formula; space group; theory; result
NbSe2Br2; C2/m, No. 12; r2SCAN+rVV10; "effective hole mass along a direction tilted 33° from the normal to the a–b plane 0.93 mₑ; b-axis hole effective mass 4.1 mₑ; hole effective mass at 33° from the a axis 5.5 mₑ"
CsK3ZnSb2; P63/mmc, No. 194; r2SCAN+rVV10; "effective mass of holes in the a–b plane 9.4 mₑ; hole mass parallel to the c-axis 0.57 mₑ"
K3ScCl6; P21/c, No. 14; r2SCAN+rVV10; "hole mass parallel to the c-axis 2.8 mₑ; b-axis hole effective mass 6.5 mₑ"
Rb2NpO4(O2); Immm, No. 71; r²SCAN; "b-axis hole effective mass 12 mₑ; effective hole mass parallel to a 16 mₑ"
PbSnTeO6; P-31c, No. 163; r²SCAN; "effective mass of holes in the a–b plane 0.90 mₑ; hole mass parallel to the c-axis 0.53 mₑ"
La2YScO6; P21/c; r²SCAN; "hole effective mass at 11° from the a axis 2.6 mₑ; b-axis hole effective mass 3.1 mₑ; effective hole mass along a direction tilted 11° from the normal to the a–b plane 4.1 mₑ"
AlCrNbO6; P42nm; r2SCAN+U; "effective mass of holes in the a–b plane 2.0 mₑ; hole mass parallel to the c-axis 3.2 mₑ"
NpPS4; I41/acd; r²SCAN; hole mass parallel to the c-axis 48 mₑ
LaYO3; Imma, No. 74; r²SCAN; "effective hole mass parallel to a 0.81 mₑ; hole mass parallel to the c-axis 1.8 mₑ; b-axis hole effective mass 3.9 mₑ"
K2CaCd2O4; C2/m, No. 12; r²SCAN; "[10−1] hole mass 2.8 mₑ; b-axis hole effective mass 4.8 mₑ; effective hole mass along a direction tilted 21° from the normal to the a–b plane 5.4 mₑ"
Al2SeS2; I41md, No. 109; r2SCAN+rVV10; "effective mass of holes in the a–b plane 2.1 mₑ; hole mass parallel to the c-axis 9.8 mₑ"
PbHgNpCl6; P-31c, No. 163; r2SCAN+rVV10; "effective mass of holes in the a–b plane 5.0 mₑ; hole mass parallel to the c-axis 7.6 mₑ"